DFT results

β-gallia, aluminum–iron defect pair (Al_Ga–Fe_Ga), charge 0, spin 5/2, on the Ga site with 6 O at a mean 2.00 Å and the Ga site with 6 O at a mean 2.00 Å, about C1 symmetry, nucleus: O with 2 Ga at 1.87 to 2.01 Å, 1 Al at 2.00 Å and 1 Fe at 2.13 Å, 2.13 Å from the atom with the most spin
functional: DD-PBE0 on HSE06 geometries
¹⁷O isotropic hyperfine coupling constant: -9.18 MHz
A_dip(¹⁷O) (A∥ = A_iso + 2A_dip): -2.64 MHz
quadrupolar coupling constant χ of oxygen-17: -2.68 MHz
Voronoi spin population of the atom: 0.071 electrons

rutile SnO2 (P42/mnm), Nb on Sn's site next to Zn on Sn's site, charge +1, spin 1, about C1 symmetry, nucleus: O with 2 Sn at 2.20 to 2.21 Å and 1 Zn at 2.22 Å, 2.88 Å from the atom with the most spin
functional: DD-PBE0 on HSE06 geometries
¹⁷O isotropic hyperfine coupling constant: -25.1 MHz
A_dip(¹⁷O) (A∥ = A_iso + 2A_dip): -66.7 MHz
quadrupolar coupling constant χ of oxygen-17: -13.7 MHz
Voronoi spin population of the atom: 0.930 electrons

monoclinic ZrO2 (P21/c), Rh on Zr's site, charge +1, spin 1, about C1 symmetry, nucleus: O with 1 Rh at 2.08 Å and 3 Zr at 2.18 to 2.32 Å, 2.08 Å from the atom with the most spin
functional: PBEsol on HSE06 geometries
¹⁷O isotropic hyperfine coupling constant: -1.74 MHz
A_dip(¹⁷O) (A∥ = A_iso + 2A_dip): -2.57 MHz
quadrupolar coupling constant χ of oxygen-17: -4.10 MHz
Voronoi spin population of the atom: 0.024 electrons

sapphire (aluminium oxide), lanthanum–zirconium defect pair (La_Al–Zr_Al), charge -1, spin 1, about C1 symmetry, nucleus: O with 2 Al at 1.72 to 1.80 Å, 1 Zr at 2.13 Å and 1 La at 2.16 Å, 2.13 Å from the atom with the most spin
functional: DD-PBE0 on HSE06 geometries
¹⁷O isotropic hyperfine coupling constant: 3.01 MHz
A_dip(¹⁷O) (A∥ = A_iso + 2A_dip): 1.31 MHz
quadrupolar coupling constant χ of oxygen-17: 3.14 MHz
Voronoi spin population of the atom: 0.080 electrons

monoclinic HfO2 (P21/c), In on Hf's site next to interstitial H, charge +1, spin 1/2, about C1 symmetry, nucleus: O with 2 Hf at 2.07 to 2.11 Å and 1 O at 2.32 Å, with the most spin
functional: DFT-HSE06
¹⁷O isotropic hyperfine coupling constant: -49.2 MHz
A_dip(¹⁷O) (A∥ = A_iso + 2A_dip): -98.0 MHz
quadrupolar coupling constant χ of oxygen-17: -11.7 MHz
quadrupole asymmetry parameter: 0.31
Voronoi spin population of the atom: 0.630 electrons
integrated s spin density inside the atomic PAW sphere: 0.011 electrons

ordered Hf0.5Zr0.5O2 (Pc), tantalum–vacancy defect pair (Ta_Hf–V_O), polar orthorhombic phase, Hf and Zr in alternate (001) planes, charge 0, spin 1/2, on the O site with 2 Hf and 2 Zr at a mean 2.19 Å, about C1 symmetry, nucleus: O with 2 Zr at 2.02 to 2.18 Å and 1 Hf at 2.08 Å, 3.5 Å from the atom with the most spin
functional: r2SCAN on HSE06 geometries
remark: in a test radical the isotropic part was over 25% off the all-electron value
¹⁷O isotropic hyperfine coupling constant: -14.4 MHz
A_dip(¹⁷O) (A∥ = A_iso + 2A_dip): -2.91 MHz

hafnon (hafnium(IV) silicate), titanium–vacancy defect pair (Ti_Hf–V_Hf), charge -1, spin 1/2, about C1 symmetry, nucleus: O with 1 Si at 1.63 Å and 2 Hf at 2.11 to 2.33 Å, 2.69 Å from the atom with the most spin
functional: DD-PBE0 on HSE06 geometries
remark: this charge is never the stable one
¹⁷O isotropic hyperfine coupling constant: -8.51 MHz
A_dip(¹⁷O) (A∥ = A_iso + 2A_dip): -6.80 MHz
quadrupolar coupling constant χ of oxygen-17: 3.04 MHz
Voronoi spin population of the atom: 0.036 electrons

α-quartz germanium oxide (P3121), fluorine–hafnium defect pair (F_O–Hf_Ge), charge 0, spin 1/2, about C1 symmetry, nucleus: O with 2 Ge at 1.74 to 1.77 Å, 1.77 Å from the atom with the most spin, the lower in isotropic coupling's size of 2 such
functional: r2SCAN on HSE06 geometries
remark: this charge is never the stable one; in a test radical the isotropic part was over 25% off the all-electron value
¹⁷O isotropic hyperfine coupling constant: -65.0 MHz
A_dip(¹⁷O) (A∥ = A_iso + 2A_dip): -10.9 MHz

magnesium monoxide (Fm-3m), boron–titanium defect pair (B_Mg–Ti_Mg), charge 0, spin 3/2, about C1 symmetry, nucleus: O with 4 Mg at 1.97 to 2.08 Å and 1 Ti at 2.08 Å, 2.08 Å from the atom with the most spin
functional: r2SCAN on HSE06 geometries
remark: a state with opposed spins is lower; the ground state is unsure; in a test radical the isotropic part was over 25% off the all-electron value
¹⁷O isotropic hyperfine coupling constant: -14.2 MHz
A_dip(¹⁷O) (A∥ = A_iso + 2A_dip): -2.87 MHz

cubic Y2O3 (Ia-3), Ca on Y's site, charge 0, spin 1/2, on the Y site with 6 O at a mean 2.28 Å, about C1 symmetry, nucleus: O with 4 Y at 2.25 to 2.33 Å, 2.84 Å from the atom with the most spin
functional: PBEsol on HSE06 geometries
remark: a lower, rearranged state exists
¹⁷O isotropic hyperfine coupling constant: -4.14 MHz
A_dip(¹⁷O) (A∥ = A_iso + 2A_dip): -13.5 MHz
Voronoi spin population of the atom: 0.089 electrons

bixbyite indium sesquioxide (Ia-3), mercury-for-indium substitution, charge 0, spin 1/2, on the In site with 6 O at a mean 2.19 Å, about C2 symmetry, nucleus: O with 3 In at 2.17 to 2.22 Å and 1 Hg at 2.25 Å, 2.81 Å from the atom with the most spin, mean of 2 alike
functional: DD-PBE0 on HSE06 geometries
¹⁷O isotropic hyperfine coupling constant: -31.3 MHz
A_dip(¹⁷O) (A∥ = A_iso + 2A_dip): -27.4 MHz
quadrupolar coupling constant χ of oxygen-17: -2.30 MHz
Voronoi spin population of the atom: 0.165 electrons

α-quartz SiO2 (P3221), S on O's site next to Sn on Si's site, charge +3, spin 1/2, about C1 symmetry, nucleus: O with 1 S at 1.55 Å and 1 Si at 1.75 Å, 1.55 Å from the atom with the most spin
functional: DFT-HSE06
¹⁷O isotropic hyperfine coupling constant: -18.2 MHz
A_dip(¹⁷O) (A∥ = A_iso + 2A_dip): -25.7 MHz
quadrupolar coupling constant χ of oxygen-17: -8.19 MHz
quadrupole asymmetry parameter: 0.38
Voronoi spin population of the atom: 0.141 electrons
integrated s spin density inside the atomic PAW sphere: 0.003 electrons

rutile titanium(IV) oxide, fluorine–fluorine defect pair (F_O–F_O), charge 0, spin 1, about C2 symmetry, nucleus: O with 3 Ti at 1.86 to 2.03 Å, 2.03 Å from the atom with the most spin, mean of 2 alike
functional: PBEsol on HSE06 geometries
¹⁷O isotropic hyperfine coupling constant: 1.79 MHz
A_dip(¹⁷O) (A∥ = A_iso + 2A_dip): -0.85 MHz
Voronoi spin population of the atom: 0.011 electrons

B4 zinc monoxide, rhodium-for-zinc substitution, charge 0, spin 3/2, about C3v symmetry, nucleus: O with 3 Zn at 1.96 Å and 1 Rh at 2.14 Å, 2.14 Å from the atom with the most spin
functional: PBEsol on HSE06 geometries
¹⁷O isotropic hyperfine coupling constant: -19.2 MHz
A_dip(¹⁷O) (A∥ = A_iso + 2A_dip): -5.18 MHz
quadrupolar coupling constant χ of oxygen-17: -0.56 MHz
Voronoi spin population of the atom: 0.158 electrons